According to transition-state theory on optB88-vdW//r²SCAN+rVV10, H2 adsorbed on a full inhibitor layer of bis(dimethylamino)dimethylsilane (bound by SiMe2(NMe2)2 + H* → SiC4H12N* + C2H7N; 1.7 per nm²) on amorphous HfO2 with 6.7 OH per nm² (1.19 nm² cell) (remark: r2SCAN+rVV10 missed its lab check on layers' densities and losses; one patch of a glass that a learned potential made) has a molecular desorption activation energy from the local Arrhenius slope at 250 °C of 0.00 eV, a decadic logarithm of the molecular desorption rate constant in s⁻¹ at 150 °C of 11.9, a decadic logarithm of the molecular desorption rate constant in s⁻¹ at 250 °C of 11.9, a decadic logarithm of the molecular desorption rate constant in s⁻¹ at 350 °C of 11.9 and a decadic logarithm of the molecular desorption rate constant in s⁻¹ at 450 °C of 11.9.
At the RPBE//rev-vdW-DF2 level, SiH<sub>3</sub> on Si-terminated Mo<sub>3</sub>Si(110) (remark: the same calculation in rev-vdW-DF2 missed its lab check) shows a formation energy ΔE<sub>f</sub> with respect to gaseous SiH<sub>4</sub> and H<sub>2</sub> of -0.67 eV.